DFT results

According to ωB97M-V//ωB97X-D3(BJ), the gas-phase dissociation Ti(OMe)3 → Ti(OMe)2 + OCH3 (remark: not checked against measurements) has a BDE at 0 K of 4.54 eV.